- Ta2GeSn [P3m1]: PBEsol enthalpy of formation 0.46 eV/atom
- CsSn [Cmcm]: PBEsol enthalpy of formation -0.23 eV/atom